{"formula": "K2PuSnTe4", "sg": "P2/m, #10", "xc": "r²SCAN+rVV10", "plasma energy [eV]": 1.58, "rms band velocity at the Fermi level [×10⁵ m/s]": 2.35, "bulk resistivity × electron mean free path [×10⁻¹⁶ Ω m²]": 50.9, "lowest free-carrier plasma energy [eV]": 0.33, "largest intraband plasma frequency [eV]": 2.02, "resistivity × MFP along the best axis [×10⁻¹⁶ Ω m²]": 30.5}